Calculated properties

Calculations on ordered Sn₀.₇₅Si₀.₂₅O₂ (P3m1, #156) with DFT (r2SCAN) yield a hole mass (harmonic mean over directions) of 3.004 m_e.

With hybrid DFT (HSE06), we obtain for CdSn3At8 (Pm) (remark: doubtful: it includes the strain energy of another functional's geometry) an energy of mixing from CdAt2 and SnAt2 in the R-3m structure of 5.980 meV/atom.

With mTASK, we obtain for a (112̄0) slab of In₂Al₂NP₃ (P3m1, #156) (7.7 Å film) an ionization energy of 5.56 eV.

With DFT (r2SCAN), we obtain for a (110) slab of ordered TiNiGe₀.₅Si₀.₅ (Pmc2₁, #26) (9.7 Å film) a surface energy of 2.74 J/m2.